{"compound": "Ca4MgN", "space_group": "Cmcm", "method": "r2SCAN+rVV10", "remark": "the magnetic order is undecided", "maximum on-site magnetic moment [μB]": 0.14, "μ_0M_s [T]": 0.02, "absolute spin polarisation at the Fermi level [%]": 47}
{"compound": "Ba5In5O12", "space_group": "P-1, no. 2", "method": "r2SCAN", "remark": "with most of the surface rearranged", "crystal elongation from the Wulff construction": 1.19, "equilibrium morphology flatness": 1.361, "Wulff area fraction of the main facet family [%]": 32, "average surface energy of the equilibrium crystal shape [J/m^2]": 0.51, "ΔE_f (5 nm particle) [eV/atom]": -2.149, "equilibrium morphology sphericity": 0.87}
{"compound": "Zr2GeTe", "space_group": "P6_3/mmc, no. 194", "method": "r2SCAN+rVV10", "K_0 [GPa]": 89}
{"compound": "Rh6Sn4B", "space_group": "P6_3/mmc, no. 194", "method": "RPBE", "remark": "+1.43 eV on another face", "RPBE-calculated ΔE_ads(H) − ΔE_ads(CO) [eV]": 1.07}
{"compound": "PbMo2O5(SeO3)2", "space_group": "P-1, no. 2", "method": "HSE06", "formation enthalpy [eV/atom]": -1.39}
{"compound": "PrPdZn", "space_group": "P-62m, no. 189", "method": "r2SCAN", "theoretical density [g cm⁻³]": 8.16, "energy above the convex hull of competing phases [meV atom⁻¹]": 10, "density of states at the Fermi level [per eV per atom]": 0.63}
{"compound": "Y2AgAl3", "space_group": "Cm", "method": "r2SCAN", "formation energy of the most stable exchange antisite pair [eV]": 0.02}
{"compound": "Sn2Te2Se", "space_group": "Pnma, no. 62", "method": "r2SCAN+rVV10", "theoretical density [g cm⁻³]": 6.25, "energy above the convex hull of competing phases [meV atom⁻¹]": 35, "cohesive energy (E_coh) [eV/atom]": 3.20}
{"compound": "SrWN3", "space_group": "P1, no. 1", "method": "HSE06", "theoretical lowest direct bandgap [eV]": 2.24, "theoretical E_g^SOC [eV]": 1.95}
{"compound": "MgHg4Te5", "space_group": "I-4", "method": "r2SCAN+rVV10", "atomic volume [Å³ per atom]": 34.4}
{"compound": "TmRhAl", "space_group": "Pnma, no. 62", "method": "r2SCAN", "formation enthalpy [eV/atom]": -1.02}
{"compound": "Ba(C2H2O4)(C2O4)·2H2O", "space_group": "C2/c", "method": "r2SCAN", "K_0 [GPa]": 30}
{"compound": "CuZn2AlS4", "space_group": "I-42m, no. 121", "method": "r2SCAN", "K_0 [GPa]": 83}
{"compound": "SrGe3", "space_group": "P6_3/mmc, no. 194", "method": "r2SCAN", "shear modulus [GPa]": 16, "Young's modulus [GPa]": 41}
{"compound": "NbCuGe", "space_group": "P4/nmm, no. 129", "method": "r2SCAN", "theoretical density [g cm⁻³]": 8.61, "energy above the convex hull of competing phases [meV atom⁻¹]": -7, "cohesive energy (E_coh) [eV/atom]": 5.07, "density of states at the Fermi level [per eV per atom]": 0.18}
{"compound": "ZrCu(0 1 0) surface", "space_group": "Cm, no. 8", "method": "r2SCAN", "surface energy σ [J/m^2]": 1.86}